With SevenNet-0 (machine-learned potential), we obtain for monoclinic HfCo2PdSi4 (#6) a bulk modulus K of 145 GPa. With MACE-MPA-0 (machine-learned potential), we obtain for MgAl2HfO6 (P4/mmm) a V/N of 10 Å^3/atom.